Crystal	System	Method	Remark	Thermodynamic energy threshold E_thr at 0 K [eV]
gas-phase ion-pair formation e⁻ + ZrMe → Zr⁺ + CH3⁻ + e⁻	-	ωB97M-V//ωB97X-D3(BJ)	not checked against measurements; a ground state's spin is unsure; an atom's spin-orbit lowering may be too small	9.11
the gas-phase dissociative ionization e⁻ + PO2Br → POBr + O⁺ + 2 e⁻	-	r²SCAN-D4//ωB97X-D3(BJ)	not checked against measurements	18.73
Se(NCO)⁻ + NCO channel of dissociative attachment to Se(NCO)2 in the gas phase	-	B2GP-PLYP-D3(BJ)//ωB97X-D3(BJ)	not checked against measurements	-0.01
gas-phase dissociative ionization e⁻ + Al(NEtMe)3 → Al(NEtMe)2⁺ + NEtMe + 2 e⁻	-	PBE0-D3(BJ)//ωB97X-D3(BJ)	not checked against measurements	9.36
gas-phase reaction e + Ni(C2H4)(CO)3 → C2H4⁺ + Ni(CO)3 + 2e	-	r²SCAN-D4//ωB97X-D3(BJ)	not checked against measurements	11.06
the gas-phase dissociative ionization e⁻ + SiFCl2Br → SiFCl2⁺ + Br + 2 e⁻	-	B2GP-PLYP-D3(BJ)//ωB97X-D3(BJ)	not checked against measurements	12.11
gas-phase dissociative ionization e⁻ + GaMe(NH2) → GaMe + NH2⁺ + 2 e⁻	-	PBE0-D3(BJ)//ωB97X-D3(BJ)	not checked against measurements	13.21
Cl atom elimination from TiH2Cl2 upon gas-phase electron capture to leave the TiH2Cl⁻ anion	-	ωB97M-V//ωB97X-D3(BJ)	not checked against measurements; unsure, as CCSD(T) disagrees	2.61
gas-phase EI fragmentation pathway ReO(OH) + e⁻ → [ReO]⁺ + OH + 2e⁻	-	ωB97M-V//ωB97X-D3(BJ)	not checked against measurements; a ground state's spin is unsure	13.66
dissociative electron capture by gaseous SOF4 to give SF4 + O⁻	-	ωB97M-V//ωB97X-D3(BJ)	not checked against measurements	2.12
the gas-phase dissociative electron attachment e⁻ + RuH2(CO) → RuH2⁻ + CO	-	r²SCAN-D4//ωB97X-D3(BJ)	not checked against measurements	1.98
gas-phase dissociative ionization e⁻ + MoO2(NEt2) → MoO(NEt2) + O⁺ + 2 e⁻	-	r²SCAN-D4//ωB97X-D3(BJ)	not checked against measurements	20.48
gas-phase electron-impact dissociative ionization RuClBr + e⁻ → Br⁺ + RuCl + 2e⁻	-	CCSD(T)//ωB97X-D3(BJ)	not checked against measurements; includes a large, rough spin-orbit shift	15.17
H atom elimination from TeHCl upon gas-phase electron capture to leave the TeCl⁻ anion	-	CCSD(T)//ωB97X-D3(BJ)	not checked against measurements	0.25
the gas-phase dissociative ionization e⁻ + SiH2=NH → SiH2⁺ + NH + 2 e⁻	parent molecule: silanimine	r²SCAN-D4//ωB97X-D3(BJ)	not checked against measurements	13.58
gas-phase dissociative electron attachment e⁻ + SiPh → Si⁻ + Ph	-	ωB97M-V//ωB97X-D3(BJ)	not checked against measurements	2.30